| formula | symmetry | system | theory | result |
|---|---|---|---|---|
| Pb2TiSnO6 (lead titanium tin oxide) | No. 123 | under 10 GPa | PBEsol | lattice constant a 3.941 Å; lattice constant c 7.839 Å; density 9.232 g/cm³; mean distance to the nearest neighbour 2.098 Å; shortest distance from Pb to its first shell of neighbours 2.729 Å; longest distance from Pb to its first shell of neighbours 2.831 Å |
| ordered Ta0.2Nb0.8N | No. 12 | under 5 GPa | optB88-vdW | density of states within about 0.2 eV of the Fermi level 0.402 states/eV per atom |
| SnSi5C6 | No. 146 | (0001) biaxial strain, ε = -1.6% | HSE06@PBE | calculated smallest direct gap 3.330 eV |
| ordered Mg0.5Zn0.5O | No. 156 | - | PET-MAD-S 1.6 (machine-learned potential) | volume 11.8 Å³/atom |